Computed values

RPBE//rev-vdW-DF2 gives Ru(CO)<sub>2</sub>(ads) on RuAl(110) with Al/Ru termination (remark: the same calculation in rev-vdW-DF2 missed its lab check) an E<sub>form</sub> using solid Ru and CH<sub>4</sub>, H<sub>2</sub>O and H<sub>2</sub> gases as references of 3.53 eV.
RPBE//rev-vdW-DF2 gives Cu(CH<sub>3</sub>) on η2-CuAl(001), Al/Cu termination, axes chosen so that b < c < a (remark: the same calculation in rev-vdW-DF2 missed its lab check) a formation energy with Cu(s), CH<sub>4</sub>(g) and H<sub>2</sub>(g) as reference states of 0.71 eV.
rev-vdW-DF2 gives SiF<sub>2</sub>CH<sub>3</sub>(ads) on CoSi<sub>2</sub>(110) with Co/Si termination (remark: this method missed its lab check) a reaction energy of formation from gaseous CH<sub>4</sub>, SiH<sub>4</sub>, HF and H<sub>2</sub> of -3.13 eV.
rev-vdW-DF2 predicts that cyclic CH<sub>2</sub>CH<sub>2</sub>CHCHCH<sub>2</sub>CHCHCH adsorbed on the Rh(100) surface (remark: this method missed its lab check; some starts fell apart, so it may be short-lived) has a ΔE<sub>form</sub> (ref. CH<sub>4</sub>(g) and H<sub>2</sub>(g)) of 5.81 eV.
r2SCAN+rVV10//rev-vdW-DF2 predicts that IrOCp adsorbed on Ir(100) (remark: the same calculation in rev-vdW-DF2 missed its lab check; an adsorbate's ring lies on the surface, and has nearly left its metal; some starts fell apart, so it may be short-lived) has an E<sub>form</sub> using solid Ir and CH<sub>4</sub>, H<sub>2</sub>O and H<sub>2</sub> gases as references of 5.00 eV.
HISS predicts that V_O containing one H in amorphous In_1Ga_1Mg_1O_x (averaged over sites, E<sub>F</sub> = CBM, ½O<sub>2</sub> and ½H<sub>2</sub> references) (remark: a learned potential made the glass; not checked against measurements) has a formation energy in charge state +1 of 4.18 eV.
DFT-HSE06 predicts that interstitial Zn atom in the vicinity of the a-HfO<sub>2</sub>/a-In<sub>3</sub>GaZn<sub>2</sub>O<sub>8</sub> interface (3.9 Å into the amorphous HfO2 from interface 2, bonded to 5 O at charge +2, Fermi level at the VBM of amorphous In3GaZn2O8, against hcp Zn) (remark: one site in one model; a hybrid's energy for a metal is a doubtful reference; not checked against measurements) has a defect formation energy in charge state +2 of -5.37 eV.
HISS predicts that V_P close to the coherent In<sub>0.5</sub>Ga<sub>0.5</sub>P/GaAs(001) heterointerface, In<sub>0.5</sub>Ga<sub>0.5</sub>P strained to GaAs (3.5 Å into the In0.5Ga0.5P from interface 1, at a site bonded to 2 Ga + 2 In, Fermi level at the VBM of GaAs, against black P) (remark: one site in one model; includes a wider rearrangement of the stack; not converged with the cell's size; not checked against measurements) has a defect formation energy in charge state -3 of 7.66 eV.
r2SCAN+rVV10//rev-vdW-DF2 predicts that CCHCHCCHC on a tetragonal MoSi<sub>2</sub>(110) surface terminated by both Mo and Si atoms (remark: the same calculation in rev-vdW-DF2 missed its lab check) has a ΔE<sub>form</sub> (ref. CH<sub>4</sub>(g) and H<sub>2</sub>(g)) of 7.13 eV.
DFT-HSE06 gives interstitial H near the Al<sub>2</sub>O<sub>3</sub>/Al<sub>0.25</sub>Ga<sub>0.75</sub>N(0001) interface (at 4.6 Å from interface 2 into amorphous Al<sub>2</sub>O<sub>3</sub> (Al<sub>0.25</sub>Ga<sub>0.75</sub>N (000-1), N face, against Al<sub>2</sub>O<sub>3</sub>), q = +1: bonded to 1 O, q = -1: bonded to 2 Al, E<sub>F</sub> at the VBM of Al<sub>0.25</sub>Ga<sub>0.75</sub>N, relative to the isolated H<sub>2</sub> molecule) (remark: one site in one model; not checked against measurements) a defect formation energy in charge state 0 of 2.47 eV and a defect formation energy in charge state -1 of 3.91 eV.
HISS predicts that interstitial O near the interface of amorphous Al2O3 on amorphous SiO2 (3.4 Å into the amorphous Al2O3 from interface 1, bonded to 1 O + 1 Si at charge +1, bonded to 2 Si at charge -2, Fermi level at the VBM of amorphous Al2O3, against O2 molecules) (remark: one site in one model; its depth differs with its charge; not checked against measurements) has a defect formation energy in charge state +1 of -0.33 eV and a defect formation energy in charge state -1 of 4.49 eV.
optB88-vdW//rev-vdW-DF2 predicts that HCO adsorbed on Ru(0001) precovered with 2.9 PF3 per nm² (1.02 nm² cell) (remark: the same calculation in rev-vdW-DF2 missed its lab check on clean surfaces) has a formation energy taking CH<sub>4</sub>(g), H<sub>2</sub>O(g) and H<sub>2</sub>(g) as reference states of 1.11 eV.
DFT-HSE06 gives interstitial O in amorphous In2O3 (at a site where it rests at charge 0 as a peroxide ion, with O bonded to In at 2.12 Å, In at 2.20 Å, and O bonded to In at 2.17 Å, In at 2.21 Å, Fermi level at the conduction band minimum, against ½O2) (remark: a learned potential made the glass; not checked against measurements, and a related check on crystals missed; one site in one model; includes a lasting rearrangement of the glass) a formation energy in charge state -2 of -0.35 eV.
RPBE//rev-vdW-DF2 predicts that CH<sub>3</sub>O adsorbed on CO-precovered Mo(110) with 7.1 CO per nm² (supercell area of 1.12 nm²) (remark: the same calculation in rev-vdW-DF2 missed its lab check on clean surfaces) has a formation energy taking CH<sub>4</sub>(g), H<sub>2</sub>O(g) and H<sub>2</sub>(g) as reference states of 0.53 eV and an adsorption energy penalty vs. the clean surface (positive = weaker binding) of 0.23 eV.
DFT-r2SCAN gives O interstitial close to the Ge(001)/GeO<sub>2</sub> interface (1.2 Å into the Ge from interface 1, bonded to 2 Ge at charge 0 and to 2 Ge at charge -2, E<sub>F</sub> at the Ge VBM, vs. O<sub>2</sub> molecules) (remark: one site in one model; its rebonding leaves an atom further out short of a bond; not converged with the cell's size; its depth differs with its charge; not checked against measurements) a defect formation energy in charge state -2 of -0.88 eV.
r2SCAN+rVV10//rev-vdW-DF2 predicts that CH<sub>3</sub>N(CH<sub>2</sub>)CH<sub>3</sub> adsorbate on D0₂₃-type ZrAl<sub>3</sub>(110), Al termination (remark: the same calculation in rev-vdW-DF2 missed its lab check) has a formation energy taking CH<sub>4</sub>(g), NH<sub>3</sub>(g) and H<sub>2</sub>(g) as reference states of 1.83 eV.